Calculated properties

r2SCAN+U predicts that Na3LaMn3O3(AsO4)3 (P63/m) has a largest strain on taking out all its Na of 4.2 %.